## MoC (space group P-6m2), dissolved W, rich limits set by the pure elements or spontaneous vacancies, ignoring other compounds
DFT (r2SCAN) results
remark: this method missed its lab check
activation energy for Mo-vacancy-mediated diffusion at equilibrium under Mo-rich conditions, referenced to the most stable site: 9.39 eV
activation energy for Mo-vacancy-mediated diffusion at equilibrium under C-rich conditions, referenced to the most stable site: 8.96 eV

## cubic trimolybdenum silicide (space group Pm-3n, #223), dissolved Zn, rich limits from the elemental reference phases or the onset of spontaneous vacancy formation, neglecting secondary compound phases
RPBE on r2SCAN geometries results
remark: the same calculation in r2SCAN missed its lab check; this route is in doubt
activation energy for Mo-vacancy-mediated diffusion at equilibrium under Mo-rich conditions, referenced to the most stable site: 5.67 eV
activation energy for Mo-vacancy-mediated diffusion at equilibrium under Si-rich conditions, referenced to the most stable site: 3.63 eV

## tetragonal molybdenum disilicide (space group I4/mmm, #139), dissolved Sc, rich limits from the elemental reference phases or the onset of spontaneous vacancy formation, neglecting secondary compound phases
RPBE on r2SCAN geometries results
remark: the same calculation in r2SCAN missed its lab check; may not be converged with the cell's size; this route is in doubt
activation energy for Mo-vacancy-mediated diffusion at equilibrium under Mo-rich conditions, referenced to the most stable site: 10.40 eV
activation energy for Mo-vacancy-mediated diffusion at equilibrium under Si-rich conditions, referenced to the most stable site: 7.82 eV

## cubic Mo3Al (space group Pm-3n, #223), dissolved In, rich limits from the elemental reference phases or the onset of spontaneous vacancy formation, neglecting secondary compound phases
PBEsol on r2SCAN geometries results
remark: the same calculation in r2SCAN missed its lab check; this route is in doubt
activation energy for Mo-vacancy-mediated diffusion at equilibrium under Mo-rich conditions, referenced to the most stable site: 7.51 eV
activation energy for Mo-vacancy-mediated diffusion at equilibrium under Al-rich conditions, referenced to the most stable site: 5.92 eV

## MoP (space group P-6m2), dissolved Sc, rich limits set by the pure elements or spontaneous vacancies, ignoring other compounds
RPBE on r2SCAN geometries results
remark: the same calculation in r2SCAN missed its lab check; this route is in doubt
activation energy for Mo-vacancy-mediated diffusion at equilibrium under Mo-rich conditions, referenced to the most stable site: 5.78 eV
activation energy for Mo-vacancy-mediated diffusion at equilibrium under P-rich conditions, referenced to the most stable site: 4.52 eV

## Mo2C (space group Pbcn), dissolved Fe, rich limits set by the pure elements or spontaneous vacancies, ignoring other compounds
DFT (r2SCAN) results
remark: this method missed its lab check
activation energy for Mo-vacancy-mediated diffusion at equilibrium under Mo-rich conditions, referenced to the most stable site: 4.95 eV
activation energy for Mo-vacancy-mediated diffusion at equilibrium under C-rich conditions, referenced to the most stable site: 4.69 eV